Simulation summary

We ran DFT-r2SCAN on As on Ga's site with added H near the interface of Al2O3 on As-terminated In0.5Ga0.5As(001) (depth 2.3 Å in the In0.5Ga0.5As, upper As-terminated (001) face against Al2O3, interface 1) (remark: one site in one model; shallow levels aren't counted) and found that its stable charge across the gap of In0.5Ga0.5As is 1 e.